First-principles data

Compound; Symmetry; Case; Method; Result
Be2Zn3O5; Pna21; -; r²SCAN+rVV10; calculated band gap 2.95 eV
GaFe3NbZr; P-3m1; double counting: fixed, bands: r2scan, kelvin: 600; r²SCAN+DMFT at 600 K with a fixed double counting, paramagnetic; "paramagnet's gap by DMFT 0.0 eV; paramagnet's largest lasting local moment along one axis by DMFT 1.06 μB; largest instantaneous local moment along one axis by DMFT 2.04 μB"
AlB; P-6m2; -; r2SCAN; net magnetic moment 0.00 μB/atom
In2Pt6Y; R3m; -; r2SCAN; formation energy -0.63 eV/atom